First-principles data

VMnCoSi (space group F-43m), Ti substituting for V, 1 in 8
functional: PBEsol+DMFT
largest lasting moment of a d shell in the paramagnet: 0.523 μB
largest instantaneous moment of a d shell: 1.828 μB

Mn$_5$Ni (space group No. 189)
functional: PBEsol+DMFT
largest lasting moment of a d shell in the paramagnet: 0.471 μB
largest instantaneous moment of a d shell: 2.093 μB
mass enhancement of the quasiparticles: 1.557

V$_2$O$_3$ (space group No. 12), (100) surface plane, 9.9 Å thick
functional: PBEsol+DMFT
largest lasting moment of a d shell in the paramagnet: 0.647 μB
largest instantaneous moment of a d shell: 1.780 μB
mass enhancement of the quasiparticles: 1.787

VIrCoGa (space group No. 216), neutral missing Ir atom, cell size N$_{atoms}$ = 32
functional: PBEsol+DMFT
largest lasting moment of a d shell in the paramagnet: 1.206 μB
largest instantaneous moment of a d shell: 1.958 μB

delafossite CuAlO$_2$ (space group No. 166), Ag dopant on a Cu site, site fraction 1/16
functional: PBEsol+DMFT
largest lasting moment of a d shell in the paramagnet: 0.002 μB
largest instantaneous moment of a d shell: 0.368 μB

Sr$_2$CuO$_2$BrI (space group No. 107)
functional: PBEsol+DMFT
largest lasting moment of a d shell in the paramagnet: 0.822 μB
largest instantaneous moment of a d shell: 0.927 μB

MgScNi, thin film exposing the (001) face, slab thickness of about 8 Å, surface indexed in the ordered cell
functional: PBEsol+DMFT
largest lasting moment of a d shell in the paramagnet: 0.039 μB
largest instantaneous moment of a d shell: 0.993 μB
mass enhancement of the quasiparticles: 1.049

ordered MoVS$_{0.5}$Te$_{3.5}$ (space group No. 156), Al dopant on a vanadium site (6-fold site), site fraction 1/6
functional: PBEsol+DMFT
largest lasting moment of a d shell in the paramagnet: 1.245 μB
largest instantaneous moment of a d shell: 2.202 μB

TiGaAl (space group I41/amd)
functional: PBEsol+DMFT
largest lasting moment of a d shell in the paramagnet: 0.103 μB
largest instantaneous moment of a d shell: 1.643 μB
mass enhancement of the quasiparticles: 1.139

HfTi$_3$Mn$_3$Ir (space group No. 47)
functional: PBEsol+DMFT
largest lasting moment of a d shell in the paramagnet: 0.432 μB
largest instantaneous moment of a d shell: 1.940 μB
mass enhancement of the quasiparticles: 1.391

Sr$_2$Cu$_2$HfSe$_5$ (space group No. 12), Co dopant on a Cu site, with 16.7% cobalt
functional: PBEsol+DMFT
largest lasting moment of a d shell in the paramagnet: 1.895 μB
largest instantaneous moment of a d shell: 1.992 μB

cubic perovskite BaFeO$_3$, Cl dopant on an O site, site fraction 1/24
functional: PBEsol+DMFT
largest lasting moment of a d shell in the paramagnet: 4.333 μB
largest instantaneous moment of a d shell: 4.410 μB

KV$_5$S$_8$ (space group No. 12)
functional: PBEsol+DMFT
largest lasting moment of a d shell in the paramagnet: 1.688 μB
largest instantaneous moment of a d shell: 2.307 μB

Zr$_3$VIn$_2$C$_2$ (space group No. 156), B dopant on a C site (next to 3 V and 3 Zr), site fraction 1/8
functional: PBEsol+DMFT
largest lasting moment of a d shell in the paramagnet: 0.544 μB
largest instantaneous moment of a d shell: 1.936 μB

RuTl$_{2}$Cl$_{2}$Br$_{4}$ (110) (space group No. 12), 22.6 Å film
functional: PBEsol+DMFT
largest lasting moment of a d shell in the paramagnet: 1.724 μB
largest instantaneous moment of a d shell: 2.123 μB

Fe$_2$PtPdNi$_2$ (space group No. 123)
functional: PBEsol+DMFT
largest lasting moment of a d shell in the paramagnet: 2.641 μB
largest instantaneous moment of a d shell: 2.835 μB

Mn$_3$CuSn$_2$S$_8$ (space group No. 160), neutral Cu antisite on the S site (4-fold site), cell size N$_{atoms}$ = 28
functional: PBEsol+DMFT
largest lasting moment of a d shell in the paramagnet: 2.822 μB
largest instantaneous moment of a d shell: 3.165 μB

MnGa$_2$Se$_4$ (space group No. 82), Ag dopant on a Mn site, site fraction 1/5
functional: PBEsol+DMFT
largest lasting moment of a d shell in the paramagnet: 4.779 μB
largest instantaneous moment of a d shell: 4.803 μB

Sc3CoIn2 (space group P4/mmm), neutral Co vacancy, 24-atom cell
functional: PBEsol+DMFT
largest lasting moment of a d shell in the paramagnet: 0.652 μB
largest instantaneous moment of a d shell: 1.522 μB

BaVNiAs2 (space group I-4m2)
functional: PBEsol+DMFT
largest lasting moment of a d shell in the paramagnet: 0.973 μB
largest instantaneous moment of a d shell: 2.107 μB
mass enhancement of the quasiparticles: 1.956

TiNiCu$_2$, thin film exposing the (001) face, approximately 10 Å in thickness, {001}-oriented in the parent tetragonal frame, aluminum in place of the outermost copper
functional: PBEsol+DMFT
largest lasting moment of a d shell in the paramagnet: 0.121 μB
largest instantaneous moment of a d shell: 1.652 μB
mass enhancement of the quasiparticles: 1.183

Mn$_4$AlC$_2$As (space group No. 187), (11$\bar{2}$0) surface plane, 7.3 Å thick
functional: PBEsol+DMFT
largest lasting moment of a d shell in the paramagnet: 2.164 μB
largest instantaneous moment of a d shell: 2.723 μB

Fe$_7$Co (space group No. 139)
functional: PBEsol+DMFT
largest lasting moment of a d shell in the paramagnet: 2.032 μB
largest instantaneous moment of a d shell: 2.472 μB

Hf$_3$RhCo$_2$ (space group No. 123), Al dopant on a Co site, site fraction 1/8
functional: PBEsol+DMFT
largest lasting moment of a d shell in the paramagnet: 0.599 μB
largest instantaneous moment of a d shell: 1.519 μB